| compound | system | method | remark | result |
|---|---|---|---|---|
| methyl-terminated OSG (SiCOH) with Me/Si ≈ 0.67 (Si27C18O45H54 cell) | reaction Si-CH3 + H2 → Si-H + CH4 of one molecule with one Si-CH3 bond, at one 1.84 Å bond picked for a low product, with the attacked Si bonded to 3 O and 1 C, and the leaving C to 3 H and 1 Si at angles of 107°, 112° and 113° to the bond, at the transition state | r²SCAN+rVV10 | the glass is a bond-switching model; other bonds change too | net charge on the attacked Si by Bader partitioning 3.19 e; Bader charge of the leaving carbon -0.54 e; partial charge (Bader) on the attacking H of the molecule -0.52 e; Bader charge q(H) of the transferred atom 0.10 e |
| hydrogenated amorphous silicon carbonitride (SiCN:H) with 39% H (modelled as Si36N22C28H54) | reaction Si-CH3 + CH3OH → Si-OCH3 + CH4 of one molecule with one Si-CH3 bond, at one 1.86 Å bond picked for a low transition state, with the attacked Si bonded to 2 N and 2 C, and the leaving C to 3 H and 1 Si at angles of 110°, 111° and 112° to the bond, at the transition state | r²SCAN+rVV10 | the glass is a bond-switching model | net charge on the attacked Si by Bader partitioning 2.99 e; Bader charge of the leaving carbon -0.58 e; AIM charge on the oxygen atom from the reactant molecule -1.31 e; Bader charge q(H) of the transferred atom 0.55 e |